{"formula": "Sc5As4Se", "sg": "I4/m", "case": "(110) surface, 6.0 Å film", "xc": "DFT-r2SCAN", "mean distance to the nearest neighbour [Å]": 2.609, "distance between the film's outermost nuclei [Å]": 5.046, "shortest distance between two atoms [Å]": 2.530}